First-principles data

| formula | symmetry | case | observed | theory | remark | computed band gap [eV] |
|---|---|---|---|---|---|---|
| KLiHfN₂ | #115 | - | - | PBE0@PBE | - | 3.42 |
| Mg₆S₃SeTe₂ | #156 | - | - | GGA-PBEsol | - | 1.36 |
| alpha-iron(II) sulphate | - | spin-polarized, FM | - | revPBE | doubtful: the gap is so narrow that the bands may be crossed or inverted | 0.08 |
| Ge₂Bi₂Te₅ | #8 | biaxially strained by -2.4% in the (001) plane, cell otherwise fixed | - | HSE06@PBE | doubtful: the k-points may have missed a band edge, or a crossing of bands | 0.45 |
| CsKBr₂ | #164 | (0001) in-plane biaxial strain of -0.75% | - | GGA-PBEsol | - | 4.23 |
| ScLiH2F2 | R3m | - | - | mBJ | - | 4.74 |
| Ag₂PbSnSe₄ | #82 | - | - | HSE06@PBE | - | 1.11 |
| orthorhombic barium dibromide | - | under an applied pressure of 2 GPa | - | HSE06@PBE | - | 5.16 |
| hafnium zirconate | #88 | (001) in-plane biaxial strain of +2% | - | GGA-PBE | - | 3.96 |
| MgAl₂ZrO₆ | #155 | - | - | B3LYP | - | 5.67 |
| V₂SSe₂ | #164 | under an applied pressure of 1 GPa | - | rSCAN | - | 0.00 |
| RuNiCu2 | Cm | +2% biaxial strain in the (100) plane | - | GGA-PBE | - | 0.00 |
| As₃Al₂N₂P₃ | #160 | under an applied pressure of 2.5 GPa | - | GGA-PBEsol | - | 0.00 |
| Cs₂PdF₆ | #225 | - | - | r2SCAN meta-GGA | - | 2.71 |
| Pb₂AlBiO₆ | #225 | under an applied pressure of 12 GPa | - | HSE06@PBE | - | 2.02 |
| zincblende indium mononitride | - | +1% strain applied along the [111] axis | unstrained InN (zincblende, F-43m): band gap 0.61 eV (direct) | DFT-LDA | - | 0.00 |